Simulation summary

monoclinic Sb2AsS2 (C2/m, monoclinic) | HSE06 | calculated largest spacing between adjacent energy levels near the Fermi level: 0.630 eV | calculated highest occupied to lowest unoccupied eigenvalue gap: 0.630 eV
Sc4ZrRh5 (P4/mmm), (110) surface, 9.0 Å film | r²SCAN | work function: 4.0 eV
In5N2PAs2 (Cm) | optPBE-vdW | density of states within about 0.4 eV of the Fermi energy: 0.049 states/eV per atom
monoclinic PtSn2S6 (C2/m, monoclinic) | mBEEF (remark: doubtful: it includes the strain energy of another functional's geometry) | formation energy from the elements: -0.4 eV per atom
BaZrNb2O8 (P-3m1) | HISS | calculated band gap: 6.4 eV
tetragonal ZrY14La (P4/mmm, tetragonal), neutral interstitial Zr (Zr_i), periodic cell with 32 atoms | r²SCAN | maximum atomic displacement in the host lattice: 2.084 Å
tetragonal AlGa2InSb4 (P-42m, tetragonal), neutral In vacancy (VIn), 32-atom supercell, referenced to the pure elements | PET-OMAD-S (machine-learned potential) | formation energy: 2.1 eV
B1 lead monotelluride, Nb-for-Pb substitution (NbPb), 1 of 16 replaced | HSE06 | total spin magnetic moment of the cell: 3 μB | maximum atom-resolved spin moment: 2.056 μB
RuPdAs (F-43m) | r²SCAN+SOC | density of states within about 0.2 eV of the Fermi energy: 0.448 states/eV per atom | average Fermi velocity: 6.397 10⁵ m/s
rhombohedral AlGaIn4N6 (R3, rhombohedral), O-for-N substitution (ON) (next to 4 In), 1 of 12 replaced | HSE06 | ΔE_sub: -2.0 eV
YTaO4 (Pmn21), (100) surface, 7.1 Å film | r²SCAN+rVV10 | electron affinity χ: 2.3 eV
rhombohedral NbSeTe (R3m, rhombohedral), nanosheet, 1L nanosheet | r²SCAN+D3(BJ) | cleavage energy Ecl: 0.5 J/m2
tetragonal Rh5AgSe8 (I-4m2, tetragonal), neutral Rh vacancy (VRh) (4-fold site), periodic cell with 28 atoms | r²SCAN | mean radial shift ⟨Δr⟩ of the defect's first neighbours (negative if inward): 0.056 Å | maximum atomic displacement in the host lattice: 0.063 Å
orthorhombic GaIrYLa (Amm2, orthorhombic), (010) surface plane, film 10.4 angstroms in thickness | r²SCAN | surface energy γ: 1.0 J/m2
tetragonal perovskite cesium strontium chloride, (100) surface plane, film 11.6 angstroms in thickness | PBEsol | surface energy γ: 0.2 J/m2
monoclinic Cu3Pd2 (C2/m, monoclinic), Au-for-Pd substitution (AuPd), 1 of 12 replaced | MACE-MPA-0 (machine-learned potential) | ΔE_sub: 0.1 eV
hexagonal TlY2RbS4 (P-6m2, hexagonal) | PBEsol (remark: without LO-TO splitting) | highest-frequency Γ mode without LO–TO splitting: 305 cm^-1
orthorhombic Mg2CaS3 (Immm, orthorhombic), (010) surface plane, film 5.4 angstroms in thickness | PBEsol | calculated band gap: 3.2 eV
trigonal ZrHf2C3 (P-3m1, trigonal) | HSE06 | density of states within about 0.4 eV of the Fermi energy: 0.107 states/eV per atom
double perovskite CaBa2TeO6, (110) surface plane, film 5.9 angstroms in thickness | MS0 | calculated band gap: 2.7 eV
NbPt2 (Immm), Cr substituting for Nb, 1 in 9 | r²SCAN | unit-cell parameter a: 2.811 Å | unit-cell parameter b: 3.942 Å | cell length c: 8.508 Å | mean distance between the dopant and its 12 nearest neighbours: 2.798 Å | relative change in volume per atom: -0.699 %
orthorhombic WYC2 (Pnma, orthorhombic), (110) surface plane, film 4.3 angstroms in thickness | r²SCAN | work function: 3.7 eV
Sr4Ag (Fdd2), (010) surface, 11.3 Å film | PBEsol | work function: 2.6 eV
rhombohedral RhBO3 (R-3c, rhombohedral), Pt-for-Rh substitution (PtRh), 1 of 8 replaced | DD-r²SCANH | calculated largest spacing between adjacent energy levels near the Fermi level: 1.591 eV | calculated highest occupied to lowest unoccupied eigenvalue gap: 0.000 eV | total spin magnetic moment of the cell: 1 μB | maximum atom-resolved spin moment: 0.562 μB
Cd2HgS3 (P1), Bi substituting for Hg, 1 in 6 | PBEsol | calculated largest spacing between adjacent energy levels near the Fermi level: 0.883 eV | calculated highest occupied to lowest unoccupied eigenvalue gap: 0.000 eV
monoclinic Nb2Hf2CN3 (P2/m, monoclinic), (110) surface plane, film 13.3 angstroms in thickness | r²SCAN | density of states within about 0.2 eV of the Fermi energy: 0.350 states/eV per atom
tetragonal InCrHf2 (P4/mmm, tetragonal), (110) surface plane, film 6.9 angstroms in thickness | PBEsol+SOC | surface energy γ: 1.9 J/m2
rhombohedral Ni6Ti7 (R-3m, rhombohedral), (10-11) surface plane, film 4.1 angstroms in thickness | PBEsol | surface energy γ: 2.6 J/m2
VPt14Ni (P4/mmm) | r²SCAN | spin polarization near EF: -0.98 % | maximum atom-resolved spin moment: 1.127 μB
InSe2, neutral In vacancy in a sheet, 24-atom cell, In-rich | HSE06 (remark: doubtful: it includes the strain energy of another functional's geometry) | formation energy: 4.4 eV
Cu2HgSiSe2Te2 (Fmm2), (110) surface, 11.8 Å film | r²SCAN+D3(BJ) | density of states within about 0.2 eV of the Fermi energy: 0.603 states/eV per atom
tetragonal ULaAs2 (P4/mmm, tetragonal), (110) surface plane, film 5.9 angstroms in thickness | r²SCAN | total magnetic moment per atom: 0.7 μB/atom